Computed values

With DFT (r2SCAN), we obtain for Pd migration by the vacancy mechanism in Ti2AlN [P63/mmc] (on Al's site, paired with a vacancy of Al) (remark: this method missed its lab check) an activation energy for diffusion with a frozen-in vacancy concentration of 0.83 eV. With r2SCAN ΔSCF on r2SCAN+rVV10 geometries, we obtain for a C atom (bonded to H and 2 O) of intact adsorbed HCOOH on hydroxylated m-HfO2(-111) with 2.3 terminal OH, 2.3 bridging OH and 2.3 H2O per nm² (coverage 0.76 per nm²) (remark: not checked against measurements; at best metastable, as a reacted form is lower) a C 1s initial-state CLS relative to the C bonded to H and 2 O in the free HCOOH molecule of 0.40 eV. With ωB97X-D3(BJ), we obtain for the gas-phase reaction Hf(CH3)2Cp2 + SiH3OSiOSiH3 → Hf(Si(CH3)(OSiH3)2)(CH3)Cp2 (second reactant: a molecular model of a twofold Si, which is a silylene; surface modeled: silica) a separation in the product of the hafnium and carbon atoms whose bond was cleaved of 3.88 Å, a MBO of the broken Hf–C bond in the product of 0.00, a r_Hf–Si (new bond, product geometry) of 2.70 Å, a Mayer bond order (MBO) of the newly formed Hf–Si bond in the product of 0.84, a r_Si–C (new bond, product geometry) of 1.88 Å and a Mayer bond order (MBO) of the newly formed Si–C bond in the product of 1.16. Calculations on polar orthorhombic (Pca21) Hf0.5Zr0.5O2 with Zn on 6.25% of the cation sites and W on 6.25% of the cation sites (stress-free, one quasi-random Hf14Zr14Zn2W2O64 cell, uniform polarization reversal with oxygen crossing the cation planes, through Pbcm) with DFT (LDA) (remark: not checked against measurements) yield a polarization switching barrier of 130.5 meV per formula unit, a relative energy of the reversed state (initial state = 0, dopants not redistributed) of 2.1 meV per formula unit and a P_sp (half the switching charge along c) of 68.5 μC cm⁻². With rev-vdW-DF2, we obtain for CH3CCH adsorbed on Si/Ti-terminated Ti5Si3(0001) (remark: this method missed its lab check; the program warned about an electronic state) a surface binding energy of the adsorbate, E_b (negative if bound) of -4.32 eV and a formation energy referenced to gas-phase CH4 and H2 of 0.51 eV. Calculations on zirconium at the platinum position in cubic PtAl2 (platinum dialuminide) [#225] with DFT (r2SCAN) yield a net Bader charge of zirconium of 0.58 e, a Zr site moment, m(Zr) of 0 Bohr magnetons, a defect relaxation volume of 9.8 Å^3, a nearest Zr–Al separation of 2.71 Å and a nearest Zr–Pt separation of 3.48 Å. Calculations on an O atom (bonded to 3 Ga; 3.26 Å from the defect) at an O vacancy holding one H (charge -1; as H on metal; the missing O was bonded to 3 Ga; nearest metals Ga at 1.7 Å, Ga at 1.9 Å, Ga at 2.1 Å, Ga at 3.1 Å and Ga at 3.3 Å) in amorphous Ga2O3 with LAK on r2SCAN geometries (remark: such values missed their lab check; a learned potential made the glass; metals trap two of the electrons; includes a lasting rearrangement of the glass) yield a ¹⁷O quadrupolar coupling constant C_Q of 4.54 MHz. Calculations on the gas-phase reaction Al(N(CH3)2)3 + O → Al(CH3NCH2)(N(CH3)2)2 + OH with r2SCAN-D4//ωB97X-D3(BJ) yield a reaction enthalpy ΔH_r (298 K) of -74.3 kJ mol⁻¹. Calculations on [Sn(C2H8N2)(C2H9N2)(OH)]2+ in water (seesaw, singlet, ligand bound by 3 amine N, protonated at amine N; ligand, in any protonation state: ethylenediamine) with ωB97M-V/SMD//B3LYP-D4 with 12 explicit outer waters yield a total charge on the outer waters from IAO population analysis of 0.12 e. Calculations on germanium at the zirconium position paired with strontium at the zirconium position in monoclinic zirconium(IV) oxide [#14] (in its lowest form at each charge) with hybrid DFT (HSE06) (remark: not checked against measurements) yield a relaxation volume ΔV_rel of the -2 charge state, Fermi energy at the valence band edge of 8.7 Å^3, a relaxation volume for q = -2, E_F at the CBM of 9.9 Å^3, a biaxial strain coefficient of the formation energy ((001) plane, tensile strain positive) in charge state -2, Fermi energy at the valence-band maximum of -138 meV/% and a strain derivative of the defect formation energy under uniaxial tension along [100], charge state -2, Fermi level at the VBM of -125 meV/%. With ωB97M-V/SMD//B3LYP-D4, we obtain for the aqueous cleavage of the Ge-Ge bond of Ge(OGeH3)2(GeH3)-GeH3 (a cluster model of germanium under its native oxide) by water (3 further explicit waters, in pure water, associative path) (remark: this method missed its lab check; ωB97M-V's barriers for Ge and SiGe are far above those from measured etch rates) a Gibbs free energy barrier at 25 °C (largest rise from the reactants or any preceding minimum) of 138.5 kJ mol⁻¹ and a lg(k/s⁻¹) per bond from Eyring theory in pure H2O at 25 °C of -11.5. With r2SCAN with semicore states, we obtain for an O atom (bonded to 1 In and 3 Zn at 1.96 to 2.35 Å) in In-Zn-O in the amorphous phase (In:Zn at. ratio 1:5) (defect-free, quenched sample 6) (remark: such values missed their lab check; a learned potential made the glass) a ¹⁷O quadrupolar coupling constant C_Q of -1.58 MHz. Calculations on an N dangling bond (backed by two Si) with Se in place of the N near the interface of SiO2 on Si3N4 (4.4 Å into the amorphous Si3N4 from interface 1) with HISS (remark: one site in one model; shallow levels aren't counted) yield a stable charge state at the a-Si3N4 VBM of 2 e and a stable charge q with the Fermi energy at the amorphous Si3N4 conduction-band edge of 0.00 e. With LAK on r2SCAN geometries, we obtain for an O atom (bonded to 3 Ga; 2.94 Å from the defect) at an O vacancy holding one H (charge +1; as H on metal; the missing O was bonded to 2 Ga and 1 Zn; nearest metals Ga at 1.8 Å, Ga at 2.2 Å, Zn at 2.4 Å, Ga at 2.9 Å and Ga at 3.1 Å) in amorphous Ga-Zn oxide (Ga:Zn = 5:1) (remark: such values missed their lab check; a learned potential made the glass) a ¹⁷O quadrupolar coupling constant C_Q of 5.42 MHz. Calculations on an O atom (neighbours Ga at 1.89 Å (which has 4 O), Ga at 1.95 Å (5 O), In at 2.11 Å (6 O)) in In-Ga-O in the amorphous phase (In:Ga at. ratio 2:1) (defect-free, quenched sample 8, 1 eV broadening, energy scale calibrated to ZnO's measured peak) with LAK with a full core hole on r2SCAN geometries (remark: not checked against measurements; a learned potential made the glass) yield an oxygen K-edge photoabsorption cross section at peak 1 of 2 of 1.21 Mb and a cross section at the 2nd of 2 maxima in the O K-edge NEXAFS of 0.37 Mb. With DFT (r2SCAN), we obtain for a Ga atom (bonded to 4 O; 3.74 Å from the defect) at an O vacancy (charge +2; the missing O was bonded to 3 Ga; nearest metals Ga at 1.6 Å, Ga at 2.3 Å, Ga at 3.0 Å, Ga at 3.2 Å and Ga at 3.3 Å) in amorphous multicomponent oxide with In, Ga and Zn cations in a mole ratio of 1:4:1 (remark: not checked against measurements; a learned potential made the glass; includes a lasting rearrangement of the glass; without the cell's charged background, about 0.2 eV higher per unit of positive charge; with the core hole its sign may differ) a Ga 1s binding energy shift in the initial-state approximation, relative to the Ga mean in the pristine film of 0.37 eV and a Ga 1s binding energy shift in the initial-state approximation, relative to the same atom without the defect of 0.01 eV. Calculations on the formation of RhH(Me-amd)(CH3O)(CO)2 from Rh(Me-amd)(CO)2 and CH3OH by gas-phase oxidative addition (Me-amd: N,N'-dimethylacetamidinate) with ωB97M-V//ωB97X-D3(BJ) yield an Eckart tunneling coefficient of the highest-lying transition state at 100 °C of 3.3, an Eckart tunneling coefficient of the highest-lying transition state at 200 °C of 2, an Eckart tunneling coefficient of the highest-lying transition state at 300 °C of 1.6 and an Eckart tunneling coefficient of the highest-lying transition state at 400 °C of 1.4. Calculations on an ordered monolayer of the amine C10H6F17N (R-NH2 → RNH2*, R = 1H,1H,2H,2H-perfluorodecyl) on bare Cu(100) (3.16 molecules per nm², 1 per cell) with BEEF-vdW on rev-vdW-DF2 geometries (remark: this kind of calculation missed its lab check; such changes were mostly too negative) yield a coating-induced work function change of -0.71 eV. Calculations on the reaction SiCl2(g) + H* → SiHCl2* (insertion in a surface bond) at a surface Ge atom on H-terminated Ge(111) (1.25 nm² cell) with rev-vdW-DF2//r2SCAN+rVV10 (remark: not checked against measurements) yield an activation energy from the adsorbed state of 0.56 eV, an apparent activation energy (TS relative to the separated reactants) of 0.08 eV and a reverse activation barrier E_a(rev) of 1.87 eV. With r2SCAN+rVV10, we obtain for the reaction Hf(dmae)2* + Hdmae(g) → Hf(dmae)3* + H* (on O) (dmae = 2-dimethylaminoethoxide) at a top Hf atom (originally bonded to 6 O) on adsorbate-free m-HfO2(-111) (1.31 nm² cell) (remark: not checked against measurements; a state may be metastable; crowded by its periodic images) a ligand uptake energy (negative = exothermic) of -1.19 eV. Calculations on the reaction Hf-O + HCl → Hf-Cl + H-O of one molecule with one Hf-O bond in amorphous phase of Hf2Si2O5N2 (at one 2.02 Å bond picked for a low transition state, with the attacked Hf bonded to 3 O and 2 N, and the leaving O to 1 Si and 1 Hf at an angle of 104° to the bond) with PBE0-D3(BJ) on r2SCAN+rVV10 geometries (remark: a learned potential made the glass; the attacked bond doesn't fully break) yield a computed supercell bandgap at the Γ point in the transition state of 4.97 eV and a computed band gap E_g of the simulation cell (Γ point, product) of 4.99 eV. Calculations on gaseous PH(OH) (name: hydrido(hydroxo)phosphorus) with binary-encounter-Bethe (BEB) theory on G0W0 levels//ωB97X-D3(BJ) (remark: not checked against measurements) yield an electron energy E_max at peak ionization cross section of 72 eV. With DFT-PBEsol, we obtain for the band of the O-H stretch of hydrogen-bonded OH bonded to two Al (the lower in wavenumber of 2 such; 2 modes per cell) at the reacting site before the step O-SiMe3* + TiCl4 → O-TiCl3* + SiMe3Cl (earlier: SiMe3(NMe2) binds at O-H and loses NMe2 as HNMe2) on hydroxylated α-Al2O3(0001), with 15.3 bridging OH per nm² (1.4 nm² cell) (remark: such values missed their lab check in r2SCAN+rVV10) an intensity-weighted band centre (harmonic) of 3410 cm⁻¹. Calculations on oxygen vacancy near the a-La2O3/a-HfO2 interface (1.2 Å into the amorphous HfO2 from interface 2, at a site bonded to 3 Hf + 1 La) with hybrid DFT (HSE06) (remark: one site in one model; shallow levels aren't counted; a lower structure may be missing) yield a stable charge state at the a-La2O3 VBM of 2 e and a stable charge q with the Fermi energy at the amorphous La2O3 conduction-band edge of 0.00 e. With ωB97X-D3(BJ), we obtain for the reaction of W(CH3)6 with HCOOH to form W(HCOO)(CH3)5 and CH4 in the gas phase a molar reaction entropy Δ_rS at T = 298 K and p = 1 bar of -48.5 J/(mol K) and a zero-point vibrational energy contribution to the heat of reaction of 1.2 kJ mol⁻¹. Calculations on the decomposition of surface-bound CH3 to surface-bound CH2 and hydrogen adatom on Ir(100) with r2SCAN+rVV10//rev-vdW-DF2 (remark: not checked against measurements) yield a reaction energy at infinite separation of the adsorbed species of -0.46 eV. Calculations on an O atom (bonded to 2 In and 1 Ga; 2.68 Å from the defect) at an O vacancy with one H 2.0 Å away (charge -1; as H on metal; the missing O was bonded to 3 In; the metals nearest to the vacant site are In at 1.7 Å, In at 1.7 Å, In at 2.2 Å, Ga at 3.6 Å and Ga at 3.6 Å) in amorphous multicomponent oxide with In, Ga and Zn cations in a mole ratio of 3:1:2 with LAK on r2SCAN geometries (remark: such values missed their lab check; a learned potential made the glass; metals trap two of the electrons, and in HSE06 such forms are almost never as stable as charge +1) yield a ¹⁷O quadrupolar coupling constant C_Q of 3.96 MHz. With TASK on r2SCAN+rVV10 geometries, we obtain for 2H-WSe2 (P63/mmc) with Sb on 1% of the Se sites (3.2×10²⁰ cm⁻³) (bulk layered crystal, periodic array of neutral dopants, at the undoped r2SCAN+rVV10 lattice, no spin-orbit coupling) (remark: the same calculation in HSE06 missed its lab check; the sampled k-points may miss some valleys) an optical effective mass of the undoped host with the same number of holes in a jellium background of 0.820 m₀ and an unscreened plasma frequency ħω_p (undoped host, same hole density, compensating jellium) of 0.736 eV. With HSE06-D3(BJ)//r2SCAN+rVV10, we obtain for the etch step (*Si)2(*SiH)Si• + CH3Cl(g) → (*Si)2(*SiH)SiCl + CH3(g) (the dangling bond taking Cl from CH3Cl) on H-terminated Si(100)-(2×1) (one H per dimer atom) (1.18 nm² cell) (remark: not checked against measurements) an adsorption energy ΔE_ads of the unreacted species (more negative = more strongly bound) of -0.28 eV, a net energy change from isolated reactants to isolated products of -0.48 eV, an E(adsorbed products) − E(separated reactants) of -0.55 eV and an E_des of the gaseous product of 0.07 eV. With r2SCAN on HSE06 geometries, we obtain for germanium at the aluminum position paired with magnesium at the aluminum position in w-aluminium nitride (charge -1, spin 1/2, about C1 symmetry, nucleus: Ge with 4 N at 1.90 to 2.00 Å, part of the defect and with the most spin) (remark: this charge is never the stable one) a ⁷³Ge quadrupolar coupling constant of 40.4 MHz and a N↑ − N↓ in the atom's Voronoi cell of 0.275 electrons. Calculations on the band of the bend of OH bonded to two Zn (the lower in wavenumber of 2 such; one mode per cell) at the reacting site before the step O-H* + Si(OEt)4 → O-Si(OEt)3* + EtOH on amorphous InGaZnO4 surface with 6.9 OH groups per nm² (1.2 nm² cell) with r2SCAN+rVV10 (remark: not checked against measurements; one small patch, and a learned potential made the glass; less sure, as it couples to atoms that were held) yield an infrared intensity per cell for polarization perpendicular to the surface of 4.0 km/mol. With HISS, we obtain for Si on Ga's site with added H near the interface of SiO2 on the polar faces of GaN (3.3 Å into the GaN from interface 1, the Ga face, (0001), of GaN against SiO2) (remark: one site in one model; not checked against measurements) a reaction energy ΔE of passivation by atom exchange with H2 molecules, for a Fermi level in the middle of the GaN band gap (ΔE < 0 if exothermic) of 0.64 eV.